DFT results

## rutile MgF₂ (space group P4₂/mnm), nitrogen interstitial
hybrid DFT (HSE06) results
remark: the guest may have taken a host atom's site; this charge state isn't settled
shortest N–Mg separation, defect charge -2: 1.95 angstrom